Simulation summary

Formula, Symmetry, Case, Theory, Remark, Result
β-Si3N4, P63/m, "Y on Si's site, charge -1, atom: N with 2 Si at 1.65 Å and 1 Y at 2.10 Å, 2.1 Å from the defect", PBEsol ΔSCF on r²SCAN geometries, such values missed their lab check, N 1s binding energy shift with respect to the corresponding site in the pristine bulk -2.00 eV; N 1s BE shift referenced to the mean over N sites in the pristine host -1.90 eV
a-SiO2 with OH coverage of 4.1 nm⁻², -, "N atom (in a molecule with no bond to the surface; bonded to 2 H and C; accepting an H bond from O) of intact adsorbed (3-aminopropyl)triethoxysilane, at a coverage of 0.69/nm²", r²SCAN ΔSCF on r²SCAN+rVV10 geometries, "not checked against measurements; one small patch, and a learned potential made the glass; the surface is metastable, as it has a lower form", core-level N 1s binding-energy shift (relative to N bonded to 2 H and C in gaseous APTES) 0.51 eV; initial-state part of the N 1s shift (relative to N bonded to 2 H and C in gaseous APTES) 1.50 eV; final-state (screening) part of the N 1s shift (relative to N bonded to 2 H and C in gaseous APTES) -0.99 eV